DFT results

amorphous NbYO4/4H-SiC heterojunction by dielectric-dependent PBE0 (remark: a learned potential made the glass) → calculated electronic band gap of the insulating layer 5.46 eV
Si/Si0.28125Ge0.59375Sn0.125 on Si0.6875Ge0.3125(001) by HSE06 with spin–orbit coupling → CBM of Si0.28125Ge0.59375Sn0.125 relative to Si 0.364 eV, VBM of Si relative to Si0.28125Ge0.59375Sn0.125 -0.893 eV, calculated E_g(Si) 0.918 eV, calculated E_g(Si0.28125Ge0.59375Sn0.125) 0.389 eV
Fdd2 Ba3P4 (110)/P63mc ZnO (0001)B stack, coincidence cell 3 by r2SCAN+rVV10 → ideal work of separation (W_sep) 1.58 J/m2, minimum distance across the interface d_min 2.19 Å
Pna21 ZnSiN2 (010)/Pnma Sr2Si (001) stack, coincidence cell 2 by r2SCAN+rVV10 → ideal work of separation (W_sep) 1.46 J/m2, minimum distance across the interface d_min 1.82 Å, interface dipole potential step ΔV 2.05 eV
MnNi7As2 (space group No. 139) by DFT-r2SCAN → volume 12.4 Å³ per atom
P4/mmm PdHg(101) on Pnnm RuSb2(010) by r2SCAN+rVV10 with HSE06 band edges (remark: this method failed a lab check: a barrier's change between two metals on one substrate) → n-type Schottky barrier -0.0633 eV, p-type Schottky barrier 0.585 eV
I41md NbP (103)/Pnma Sb2S3 (101) stack by r2SCAN+rVV10 (remark: this method failed a lab check: work of separation) → ideal work of separation (W_sep) 0.721 J/m2
P63/mmc Ti2GaN (0001) on top of R-3m KLuS2 (0001) by r2SCAN+rVV10 with HSE06 band edges (remark: this method failed a lab check: a barrier's change between two metals on one substrate) → n-type Schottky barrier 3.04 eV, p-type Schottky barrier 0.237 eV
Be in Al at 650 K by DFT-r2SCAN → free energy of solute segregation to grain boundaries -0.357 eV, E_seg,min -0.645 eV, solute-induced volume change ΔV per solute atom -6.40 Å3
Au (001) on a Sr-ended SrHfO3 (101) substrate by r2SCAN+rVV10 (remark: this method failed a lab check: a work of adhesion's change between two substrates) → separation work 0.920 J/m2, work of adhesion W_ad (at most 2γ_metal) 0.924 J/m2, angle of contact 110 degrees
Fm-3m ZrN (100)/Fm-3m ZrB12 (100) stack by r2SCAN+rVV10 → ideal work of separation (W_sep) 2.65 J/m2, minimum distance across the interface d_min 1.57 Å, ΔΦ (ZrN relative to ZrB12) -2.73 eV
P-62m TaN(10-11) on Pm-3m CsPbF3(100) by r2SCAN+rVV10 → minimum distance across the interface d_min 1.96 Å, interface dipole potential step ΔV 0.853 eV
Fm-3m Ag (111) on top of R-3m NiCl2 (0001) by r2SCAN+rVV10 with HSE06 band edges (remark: this method failed a lab check: a barrier's change between two metals on one substrate) → n-type Schottky barrier 1.18 eV, p-type Schottky barrier 3.05 eV
I4/mcm Mo2B (001)/Fm-3m Ir2P (100) stack by r2SCAN+rVV10 → ideal work of separation (W_sep) 6.85 J/m2, minimum distance across the interface d_min 2.60 Å, ΔΦ (Mo2B relative to Ir2P) -0.232 eV
Fm-3m Ir (110)/Cmcm BaPd (010) stack by r2SCAN+rVV10 → ideal work of separation (W_sep) 2.44 J/m2, minimum distance across the interface d_min 2.63 Å, ΔΦ (Ir relative to BaPd) 2.96 eV
monolayer LaOI stacked on monolayer W0.5Mo0.5S2 by r2SCAN+rVV10 with HSE06 band edges → CBM of LaOI relative to W0.5Mo0.5S2 1.51 eV
L12 titanium trialuminide by DFT-r2SCAN → net magnetic moment μ 0.00 Bohr magnetons per atom
R-3m B6P (10-11)/R3m GeTe (11-20) stack by r2SCAN+rVV10 → ideal work of separation (W_sep) 2.10 J/m2, minimum distance across the interface d_min 2.15 Å, interface dipole potential step ΔV 0.770 eV
Zr3Al (space group Pm-3m) by DFT-r2SCAN → energy liberated by reaction with solid Al 1.16 eV per Al atom, first-stage gravimetric Al uptake capacity 11.2 %
single-layer MoS2 on an As (0001) electrode by r2SCAN+rVV10 → unrelaxed work of adhesion 0.276 J/m2, interlayer distance 3.37 Å, work function Φ of the contact 4.26 eV, shift of the vacuum level caused by the 2D overlayer 0.222 eV
Hf3Ta2Ge3 (space group No. 193) by r2SCAN+rVV10 → bulk modulus B 167 GPa
Im-3m Nb (110)/R-3m CdCl2 (0001) stack by r2SCAN+rVV10 (remark: this method failed a lab check: work of separation) → ideal work of separation (W_sep) 1.48 J/m2
P-3m1 Nd2O3 (01-11)/P-3m1 La2O3 (01-11) junction by r2SCAN+rVV10 with HSE06 band edges (remark: 4f levels left out) → VBM of Nd2O3 relative to La2O3 -0.0362 eV, CBM of Nd2O3 relative to La2O3 -0.0377 eV
Mg5Ta3N8 (space group No. 166) by DFT-r2SCAN → net magnetic moment μ 0.00 Bohr magnetons per atom
Pmc21 ScAlN2 (010) [wurtzite (10-10)]/Pm-3m SrTiO3 (110) junction, coincidence cell 2 by r2SCAN+rVV10 with HSE06 band edges → VBM of ScAlN2 relative to SrTiO3 1.02 eV, CBM of ScAlN2 relative to SrTiO3 1.89 eV
Ti5N2 (space group C2/c) by DFT-r2SCAN → bulk modulus B 183 GPa
P-3m1 NiTe2 (0001)/P21/c ZrO2 (110) stack by r2SCAN+rVV10 (remark: this method failed a lab check: work of separation) → ideal work of separation (W_sep) 0.493 J/m2
InP0.125As0.875/Al0.625In0.375As heterostructure on a (001) InP substrate by HSE06 with spin–orbit coupling → CBM of Al0.625In0.375As relative to InP0.125As0.875 0.804 eV, VBM of InP0.125As0.875 relative to Al0.625In0.375As 0.360 eV, calculated E_g(InP0.125As0.875) 0.447 eV, calculated E_g(Al0.625In0.375As) 1.61 eV
P212121 Rb2S5 (001)/P63/mmc InSe (0001) stack by r2SCAN+rVV10 → ideal work of separation (W_sep) 0.215 J/m2, minimum distance across the interface d_min 3.46 Å, interface dipole potential step ΔV -0.254 eV
P3121 GeO2(10-10) on Pnma LaGaO3(110) by r2SCAN+rVV10 with HSE06 band edges → VBM of GeO2 relative to LaGaO3 -1.31 eV, CBM of GeO2 relative to LaGaO3 -1.38 eV
Fd-3m MgAl2O4 (111)/Imma NiFe2O4 (011) [spinel (111)] junction, coincidence cell 3 by r2SCAN+rVV10 with HSE06 band edges → VBM of MgAl2O4 relative to NiFe2O4 -0.918 eV, CBM of MgAl2O4 relative to NiFe2O4 3.84 eV
P42/mnm TiO2 (100)/Pbam PbZrO3 (011) stack by r2SCAN+rVV10 → ideal work of separation (W_sep) 1.00 J/m2, minimum distance across the interface d_min 1.75 Å, interface dipole potential step ΔV 0.905 eV